Computed values

According to HISS, a 2D form of Mo2S6Ti (space group Cm) (1 layer thick) has an electron affinity of 6.04 eV. According to HSE06, the (100) facet of CuGe2P3 (space group Imm2) (7.6 Å thin film) has an electron affinity of 4.98 eV. At the WC level, the (010) facet of CdHgS2 (space group Pmc21) (14.3 Å thin film) shows an electron affinity of 5.06 eV. At the HSE06 level, the (001) facet of Cu2Na2S4Zr (space group C2/m) (6.5 Å thin film) shows an electron affinity of 2.21 eV.